First-principles data

Pt$_{5}$Ag (Pm); PBEsol; calculated E$_{g}$ 0.0 eV
Au6ZnGa (C2/m), neutral Au vacancy (next to 8 Au, 2 Ga and 2 Zn), 32-atom cell, from the pure elements; r2SCAN (remark: doubtful: it includes the strain energy of another functional's geometry); formation energy E$_{f}$ 0.1 eV
Zr$_{2}$N$_{2}$O (I4/mmm); LDA (remark: doubtful: it includes the strain energy of another functional's geometry); E$_{form}$ -2.6 eV per atom
Y$_{2}$GaSi$_{2}$ (Immm), (100) slab, 8.0 Å thick film; HISS; work function φ 3.6 eV